{"compound": "ordered Hf0.2Ti0.8Se2", "space_group": "P-3m1", "system": "P = 6 GPa", "method": "PBE+D3(BJ)", "density of states within about 0.4 eV of the Fermi energy [states/eV per atom]": 0.302}
{"compound": "SnFeGe (tin iron germanide)", "space_group": "Ima2", "system": "moments aligned ferromagnetically", "method": "GGA-PBE", "density of states within about 0.4 eV of the Fermi energy [states/eV per atom]": 0.563, "spin polarization near the Fermi level [%]": -25.06, "max. atomic spin moment ms [μ_B]": 1.414}
{"compound": "Sr5Bi3 intermetallic", "space_group": "P63/mcm", "system": "uniaxial strain ∥ [11-20]: +1.5%, transverse dimensions constant", "method": "GGA-PBEsol", "density of states within about 0.4 eV of the Fermi energy [states/eV per atom]": 0.333, "strain energy [meV atom⁻¹]": 1.774, "σ_uniaxial (tensile > 0) [GPa]": 1.041}
{"compound": "Nb2TiN3 (niobium titanium nitride)", "space_group": "P2/m", "method": "PW91", "density of states within about 0.4 eV of the Fermi energy [states/eV per atom]": 0.485}